Crystal & Symmetry & System & Theory & Remark & Result \\
\hline
RuO$_2$ & #136 & H trapped at a vacancy of O & PBEsol on rescaled r2SCAN geometries & not checked against measurements; run without spin, though r2SCAN would give the crystal moments & log₁₀(N$_{vac}$/N$_{host}$) for a trapped H fraction of 0.5 at T = 100 °C -18.0; log₁₀(N$_{vac}$/N$_{host}$) for a trapped H fraction of 0.5 at T = 400 °C -10.0; log₁₀(N$_{vac}$/N$_{host}$) for a trapped H fraction of 0.5 at T = 800 °C -6.3 \\
CH$_2$CHOH* → CH$_2$COH* + H* on Ir(111) & - & - & RPBE//rev-vdW-DF2 & not checked against measurements & reaction energy E$_{rxn}$, non-interacting separate adsorbates -0.49 eV \\
(La_Hf, V_O) defect pair at the 180° domain wall parallel to (010) in the polar orthorhombic Pca2₁ phase of HfO$_2$ & - & wall: locally Pbca with tetragonal pattern reversed and polar layers in register, charge: +1, defect positions: (0, 0, 0) and (0.25, -0.25, 0.25) in nonpolar parent cell, site: O (CN 3), wall area per complex: 53 Å² & HSE06 on r2SCAN+rVV10 geometries & not checked against measurements; the defect's form is only metastable; uncorrected for its images' field, which can attract the wall & absolute difference in defect energy between the two domains 0.356 eV \\
amorphous In-Ga oxide (In:Ga = 1:2) & - & O atom (bonded to 2 In and 1 Ga; 3.16 Å from the defect) at an O vacancy holding one H (charge +1; as H on metal; the missing O was bonded to 2 In and 1 Ga; nearest metals Ga at 1.9 Å, In at 2.2 Å, In at 2.4 Å, Ga at 3.0 Å and Ga at 3.4 Å) & LAK on r2SCAN geometries & such values missed their lab check; a learned potential made the glass; the sign means little, as η is near 1 & oxygen-17 quadrupolar coupling C_Q -5.08 MHz \\
low-density non-crystalline InGaZnO$_4$ (mass density 5.24 g/cm³) & - & O atom (bonded to 1 In, 1 Ga and 1 Zn; 2.92 Å from the defect) at interstitial H (charge +1; as a hydroxyl; nearest metals In at 2.6 Å, In at 2.7 Å, Ga at 3.0 Å, Ga at 3.1 Å and Zn at 3.1 Å) & r2SCAN & such values missed their lab check; a learned potential made the glass & oxygen-17 quadrupolar coupling C_Q 6.36 MHz; asymmetry parameter η of the electric field gradient tensor 0.77 \\
Al(CH3CH(CH2)CH3)(acac) adsorbed on Al-terminated θ-CuAl2(001) & - & acac: acetylacetonate & rev-vdW-DF2 & - & minimum Al-Al bond length between adsorbate and surface 2.67 Å; smallest bond length between C of the adsorbate and Al of the surface 2.17 Å; smallest bond length between O of the adsorbate and Al of the surface 1.87 Å; length of the Al–C bond in the adsorbed state 1.97 Å; longest C-C bond length in the adsorbate 1.54 Å; longest intra-adsorbate Al-O bond length 1.86 Å \\
(101)-oriented α-cristobalite SiO$_2$ with a single-silanol surface concentration of 4.9 × 10¹⁴ cm⁻² & - & Ga atom (in C6H19GaHfN3O2; bonded to 2 O, and to 2 O of the surface) of the adsorbed product of the step Ga-O-H* + Hf(NMe2)4 → Ga-O-Hf(NMe2)3* + HNMe2 (earlier: GaMe3 binds at O-H and loses Me as CH4, then H2O replaces the grafted group's Me with OH, releasing CH4 (twice)), surface concentration Γ = 0.61 nm⁻² & HSE06 ΔSCF on r2SCAN+rVV10 geometries & not checked against measurements; the product may have lower forms & Ga 2p3/2 CLS (ref. Ga bound to 3 C in GaMe3 gas) 0.69 eV \\
rutile-phase TiO$_2$ containing 1 Al in place of Ti and 1 F in place of O per 8 formula units & - & lowest-energy config. found, (110) film, ε$_{biaxial}$ = -2%, SG Cm, ideal rutile axes a ≤ b & r2SCAN+rVV10 & not checked against measurements; the cell is polar, so this may be a frozen ferroelectric's response; undoped rutile TiO2 comes out much too soft; includes local shifts around the defects & ionic polarization P$_{ion}$ (nominal charges) 12.1 μC/cm2 \\
Ta grain boundary (bcc, Σ17, symmetric tilt, plane (334), axis [1$\bar{1}$0]) & - & - & RPBE & not checked against measurements; a lower structure may exist; may depend on the cell's size & work of separation (W$_{sep}$) 3.87 J/m2 \\
I-covered Cu(111) at a coverage of 1.5 I atoms/nm², starting from the clean surface & - & removal of one surface atom as Cu(g), in-plane supercell area: 0.66 nm2 & r2SCAN+rVV10 & not checked against measurements; an upper bound & removal energy at the easiest site found, with any ligands taken from the surface 4.74 eV \\
adsorbed Ta(HCl)(NH$_2$)Cl$_2$ on ε-TaN(10$\bar{1}$1) (N termination) & - & - & optB88-vdW//rev-vdW-DF2 & the same calculation in rev-vdW-DF2 missed its lab check; some starts fell apart, so it may be short-lived & E$_f$ (vs. Ta(s), HCl(g), NH$_3$(g), H$_2$(g)) -5.76 eV \\
Aurivillius-phase SrBi2Ta2O9 & Cmc21 & interstitial H & r2SCAN with HSE06 band edges & a lower state may be missing; a charge may not be stable; the host's gap is unsure & (+1/-1) charge transition level above the VBM 3.73 eV; (+1/-1) charge transition level below the CBM 0.04 eV \\
bixbyite In2O3 & Ia-3 & Y on In's site, on the 24d site with 6 O neighbours at a mean 2.19 Å & HSE06 & this charge state isn't settled & nearest-neighbour Y–O distance, charge state +2 2.18 Å; displacement of Y from the lattice site in charge state +2 0.20 Å; nearest-neighbour Y–O distance, charge state 0 2.19 Å; displacement of Y from the lattice site in charge state 0 0.01 Å \\
dissociation of Si(CH$_3$)$_2$(OC(CF$_3$)(CHC(CF$_3$)(O)))* into Si(CH$_3$)(OC(CF$_3$)(CHC(CF$_3$)(O)))* and CH$_3$* on Ru(0001) & - & - & r2SCAN+rVV10//rev-vdW-DF2 & the same calculation in rev-vdW-DF2 missed its lab check & activation energy from the adsorbed reactant 0.24 eV \\
bare Si(100), with buckled dimers (p(2×2)) versus methylated amorphous SiO2 (a model of SiOCH), with 2.8 Si-CH3 and 1.4 OH per nm² & - & initial uptake of SiH4 with no inhibitor, precursor at 10 Pa & transition-state theory on HSE06-D3(BJ)//r2SCAN+rVV10 (no better than guessing on published processes) & r2SCAN+rVV10 missed its lab check on sticking probabilities; first steps on ideal surfaces, not a film's selectivity; one patch of a glass that a learned potential made; the slab may have a lower form; this approach missed its lab check on selectivity & log10 of the uptake-rate selectivity for bare Si over SiOCH at 400 °C 11.0; log10 of the uptake-rate selectivity for bare Si over SiOCH at 500 °C 9.4; log10 of the uptake-rate selectivity for bare Si over SiOCH at 600 °C 7.5 \\
gas-phase dissociative electron attachment e⁻ + PMe2(OtBu) → PMe2 + OtBu⁻ & - & - & r2SCAN-D4//ωB97X-D3(BJ) & not checked against measurements & thermodynamic energy threshold E$_{thr}$ at 0 K 1.66 eV \\